the reaction Ru(OH)* → Ru* + OH* on Ru(10-15)
functional: RPBE//rev-vdW-DF2
activation barrier from the adsorbed reactant: 0.39 eV

the reaction AlCl* → Al* + Cl* on Mo(111)
functional: optB88-vdW//rev-vdW-DF2
remark: the same calculation in rev-vdW-DF2 missed its lab check
activation barrier from the adsorbed reactant: 0.09 eV
energy of the transition state relative to the gas-phase reactant: -3.31 eV